First-principles data

r2SCAN+rVV10 run on (101) surface of α-cristobalite SiO2 with a single-silanol density of 4.9 nm⁻², V atom (in Cl3V; bonded to 3 Cl, and to 2 O of the surface) of the adsorbed product of the step O-H* + VCl4 → O-VCl3* + HCl, surface coverage 0.61 nm⁻² (remark: the product may have lower forms) finished: V-Cl bond length (min) = 2.19 angstrom, largest bond length d(V–Cl) = 2.22 angstrom, distance from V to the nearest surface O atom = 1.73 angstrom, longest V–O(surf) bond length = 2.26 angstrom, vertical distance above the highest heavy atom of the adsorbate-free surface = 1.1 angstrom